## β-(In$_{x}$Ga$_{1-x}$)$_{2}$O$_{3}$ (x = 0.125)/β-(Al$_{x}$Ga$_{1-x}$)$_{2}$O$_{3}$ (x = 0.125) heterojunction (substrate: β-In$_{0.25}$Ga$_{1.75}$O$_{3}$($\bar{2}$01))
a dielectric-dependent hybrid+SOC results
electron barrier from the first layer into the second: 0.139 eV
calculated first layer's gap: 4.76 eV
calculated second layer's gap: 4.97 eV

## Si$_{1-x}$Ge$_{x}$ (x = 0.5)/Ge heterojunction (substrate: Si$_{0.6875}$Ge$_{0.3125}$(001))
HSE06+SOC results
electron barrier from the first layer into the second: 0.213 eV
hole barrier from the first layer into the second: -0.530 eV
calculated first layer's gap: 0.933 eV
calculated second layer's gap: 0.616 eV

## NaNbO$_{3}$/LaAl$_{x}$Sc$_{1-x}$O$_{3}$ (x = 0.5) heterojunction (substrate: BaTiO$_{3}$(001))
a dielectric-dependent hybrid+SOC results
remark: this method failed a lab check: barrier for electrons
electron barrier from the first layer into the second: 2.89 eV

## Zn$_{x}$Cd$_{1-x}$Se (x = 0.375)/Zn$_{0.5625}$Cd$_{0.4375}$S$_{0.625}$Se$_{0.375}$ heterojunction (substrate: InP(001))
HSE06+SOC results
electron barrier from the first layer into the second: 0.239 eV
hole barrier from the first layer into the second: 0.196 eV
calculated first layer's gap: 1.62 eV
calculated second layer's gap: 2.05 eV

## Si0.84375Ge0.125Sn0.03125/Si0.75Ge0.25 on Si(001)
HSE06+SOC results
electron barrier from the first layer into the second: 0.0496 eV
hole barrier from the first layer into the second: -0.00790 eV
calculated first layer's gap: 0.894 eV
calculated second layer's gap: 0.935 eV

## Si$_{1-x}$Ge$_{x}$ (x = 0.03125)/Si$_{1-x}$Ge$_{x}$ (x = 0.625) heterojunction (substrate: Si(110))
HSE06+SOC results
electron barrier from the first layer into the second: 0.124 eV
hole barrier from the first layer into the second: -0.643 eV
calculated first layer's gap: 1.09 eV
calculated second layer's gap: 0.575 eV

## GaAs$_{1-x}$Sb$_{x}$ (x = 0.375)/GaAs heterojunction (substrate: GaAs(110))
HSE06+SOC results
electron barrier from the first layer into the second: -0.0860 eV
hole barrier from the first layer into the second: 0.545 eV
calculated first layer's gap: 0.846 eV
calculated second layer's gap: 1.30 eV

## ZnO/Cd0.0625Zn0.9375O on ZnO(10−10)
HSE06+SOC results
electron barrier from the first layer into the second: -0.136 eV
calculated first layer's gap: 2.47 eV
calculated second layer's gap: 2.30 eV